Calculated properties

At the r2SCAN with the coupling to phonons level, MgZr6CdAl2 (Cmmm) shows a Sommerfeld coefficient γ in r2SCAN of 27.41 mJ/(mol K²).
At the a learned potential, which relaxed it where DFT didn't level, WRuP2 (P6_3/mmc) shows a volume, as a learned potential alone relaxes it of 14.16 Å³ per atom, a formation energy, as a learned potential alone relaxes it of -0.390 eV per atom and an energy above rivals, as a learned potential alone relaxes it of 121 meV per atom.
At the r2SCAN+rVV10, for the best-conducting or the mean polarisation level, NaCaBe2As4 (P4mm) shows an energy of the lowest plasmon for the best-conducting or the mean polarisation of 2.76 eV.
At the PBEsol level, TiCo2Be (Fm-3m) shows a resistivity at 300 K of 11.6 μΩ cm.
According to HSE06, LiGaSiO4 (I-4) has a formation energy of -2.46 eV per atom.
According to r2SCAN, ε-VO(PO4) (Cc) has an electronic permittivity of 4.25, a lowest optical vibration at Γ of 107 cm⁻¹, a highest vibration at Γ, with the longitudinal shift of 1203 cm⁻¹ and a mean frequency of the polar vibrations of 347 cm⁻¹.
At the r2SCAN level, Cu5Zn4Ga (R-3m) shows a formation energy of -0.10 eV per atom.
According to r2SCAN+rVV10, InTeBr (P2_1/c) has a hole mass in the heaviest direction of 2.09 mₑ, a holes' distance to the next band at their edge of 0.38 eV, an electrons' least distance to the next band, among the states near their edge of 0.00 eV, a holes' least distance to the next band, among the states near their edge of 0.24 eV, a hole mass in the lightest direction within the layers of 0.66 mₑ and a ratio of the heaviest to the lightest hole mass within the layers of 3.2.